DFT results

| compound | symmetry | method | remark | Pugh's ductility index (B/G) | v$_l$ [km s⁻¹] | speed of sound (transverse waves) [km s⁻¹] | average sound velocity [km s⁻¹] | Debye temperature θ$_D$ [K] | minimum lattice thermal conductivity [W/m-K] |
|---|---|---|---|---|---|---|---|---|---|
| CaPdGa4 | Cmcm | DFT-r2SCAN | metallic, and in good metals electrons carry most of the heat | 2.01 | 4.41 | 2.41 | 2.69 | 303 | 0.74 |